CsHf9N12 (space group P31m) / r²SCAN / atomic volume 16 Å3/atom
(010) Ca<sub>2</sub>NbO<sub>4</sub> surface (space group Pbca) / r²SCAN / surface formation energy 0.9 J/m²
Ti<sub>47</sub>VBeGe<sub>47</sub> (space group Pm) / r²SCAN (remark: the magnetic order is undecided) / maximum local magnetic moment 0.50 Bohr magnetons / volume magnetization μ<sub>0M</sub> 0.00 T / absolute DOS spin polarization at E<sub>F</sub> 1 %
HoPSe<sub>4</sub> (space group P-1) / r2SCAN+rVV10 / energy barrier for interlayer sliding 6.46 meV Å⁻² / sliding energy barrier (higher value if there are two interlayer gaps) 6.46 meV Å⁻²